When N on O's site next to a vacancy of O in monoclinic HfO2 (P21/c) is calculated with hybrid DFT (HSE06) (remark: the host may rearrange around N_O–v_O(+5)), the total magnetic moment in charge state +5 is 0 μ_B.